Computed values

NbP in P-6m2, neutral O interstitial, 36-atom cell; DFT (PBEsol); electronic DOS in a window of about ±0.4 eV centered on the Fermi energy 0.271 states/eV per atom
In3GaSe3S in Cm, no. 8, 2D slab, 1 layer; DFT (LDA) (remark: doubtful); hole effective mass (harmonic mean over directions) 5.421 m_e
CoSbS(001) surface in P213, no. 198, 5.8 Å film; DFT (PBE) (remark: doubtful: the gap is so narrow that the bands may be crossed or inverted); theoretical lowest direct bandgap 0.138 eV; vs expt.: bulk CoSbS (pararammelsbergite type, Pbca): band gap 0.5 eV (thermal gap, from data above 600 K, resistivity vs temperature)
4H-SiC(10-10) surface, 10.7 Å film, hydrogen-capped; DFT (r2SCAN); theoretical lowest direct bandgap 2.954 eV; vs expt.: bulk SiC (3C, F-43m): smallest direct gap 6.0 eV (298 K)
Mg2Cd2S2TeSe in Cmm2, no. 35; r2SCAN+rVV10; electron band mass 0.20 m_e
LaSe, (110) film, about 8 Å thick, with Pb for the outermost La; DFT (LDA); work function 3.92 eV
NaLiTi2O4(010) surface in C2/m, no. 12, 5.8 Å film; DFT (LDA) (remark: doubtful: it includes the strain energy of another functional's geometry); surface formation energy 1.79 J/m²
ordered Zr0.5Ti0.5N(10-10) surface in R-3m, no. 166, 3.6 Å film; DFT (PBEsol); work function 3.20 eV
K3RbNa4Te4 in P-43m, no. 215; DFT (PBEsol); total (electronic + ionic) dielectric constant 7.5
HfNbCrN3(11-20) surface in P3m1, no. 156, 4.8 Å film; DFT (PBE) (remark: doubtful); mean nearest-neighbour distance 1.993 Å; slab thickness d between the centres of the outermost atoms 3.225 Å; shortest interatomic distance d_min 1.807 Å
shandite-type Rh3Sn2S2; SCAN; electronic DOS in a window of about ±0.4 eV centered on the Fermi energy 0.455 states/eV per atom
Si2CGe(010) surface in Cm, no. 8, 6.8 Å film; PBEsol+D3(BJ); ionization potential (IP) 4.99 eV
Mg2HgSeTe2 in I-4m2, Cu substituting for Hg, 1 in 5; DFT (PBEsol); energy of substitution 0.73 eV
diamond cubic Si, substitutional As dopant, 1 in 32; PET-OMAD-S (machine-learned potential); energy of substitution 0.36 eV
ordered Zr0.6Ti0.4C(010) surface in C2/m, no. 12, 9.2 Å film; PW91; electronic DOS in a window of about ±0.2 eV centered on the Fermi energy 0.176 states/eV per atom
C1b NiMnSb(110) surface, 4.2 Å film; DFT (PBE); electronic DOS in a window of about ±0.2 eV centered on the Fermi energy 0.663 states/eV per atom; spin polarization ratio near the Fermi energy 63.79 %; highest spin magnetic moment among all atomic sites 3.799 Bohr magnetons
GaAlNAs in P3m1, (11-20) surface, 7.2 Å film; rSCAN; electron affinity χ 4.57 eV
ordered Ge0.25Si0.75O2 in C2/m, no. 12, substitutional N impurity at the O site (site 1 of 3), 1 in 24; DFT (PBEsol) (remark: doubtful); highest spin magnetic moment among all atomic sites 0.520 Bohr magnetons
Cs4HfZrI7Br5 in P1, no. 1; DFT (PBE) (remark: doubtful: it includes the strain energy of another functional's geometry); formation energy referenced to the R-3m phases of Cs4HfZrI12 and Cs4HfZrBr12 6.984 meV per atom
MgTe in Fm-3m, (110) surface, 16.7 Å film; DFT (PBEsol); surface formation energy 0.57 J/m²
ordered Mg0.5Cd0.5S(11-20) surface in P3m1, no. 156, 4.1 Å film; PBE+D3(BJ); theoretical energy gap 2.92 eV
TlNaF2(11-20) surface in R-3m, no. 166, 5.2 Å film; DFT (PBEsol); electron affinity χ 2.39 eV
ordered In0.8Ga0.2Sb in R3m, no. 160; DFT (PBEsol); V/N 33.4 A^3/atom
Hf3Nb3C5 in Cm, no. 8, substitutional B impurity at the C site (site 1 of 3), 20% B; PW91; electronic DOS in a window of about ±0.4 eV centered on the Fermi energy 0.345 states/eV per atom